Crystal & Space group & Functional & Result \\
\hline
AcOCl & P4/nmm & HSE06 & total magnetic moment per atom 0.0 Bohr magnetons per atom \\
monoclinic CuNiS$_4$ & #14 & r2SCAN+rVV10 & maximum on-site magnetic moment 1.19 μB; volume magnetization μ$_{0M}$ 0.00 T; absolute value of the spin polarization at E$_F$ 0.0 %; FM stabilisation energy against the most favourable competing order -29 meV per magnetic atom \\
cubic Zr$_3$Ni & #223 & r²SCAN & atomic volume 19 Å³/atom \\
cubic ReP$_2$H$_8$Br$_6$ & #225 & r2SCAN+rVV10 & ΔH$_f$ -0.3 eV/atom \\
cubic CoBe$_4$B & #216 & PBE & total magnetic moment per atom 0.0 Bohr magnetons per atom \\
monoclinic (NS$_2$)(AsF$_6$) & #12 & HSE06 & calculated band gap 3.4 eV \\
cubic MnFeNi$_2$ & #225 & r²SCAN & total magnetic moment per atom 2.2 Bohr magnetons per atom \\
rhombohedral MgVN$_2$ & #166 & r²SCAN & total magnetic moment per atom 0.0 Bohr magnetons per atom \\
trigonal VTcCl$_6$ & #149 & r2SCAN+U fit to orders, Monte Carlo & T_N (fit to magnetic configurations) 115 K \\
cubic Zn$_3$WN$_4$ & #215 & r²SCAN & density 7.47 g/cc; cohesive energy 4.33 eV/atom \\
monoclinic Cr$_7$Mo$_2$N$_{10}$ & #10 & r²SCAN & ΔH$_f$ -0.7 eV/atom \\
orthorhombic TlCaBr$_3$ & #62 & HSEsol & total magnetic moment per atom 0.0 Bohr magnetons per atom \\